Simulation summary

GaSeS (S fraction 0.896) (P6₃/mmc, No. 194), random substitutional alloy by r2SCAN+rVV10 → avg. NN spacing (Ga–Se) 2.43 Å, avg. NN spacing (Ga–S) 2.33 Å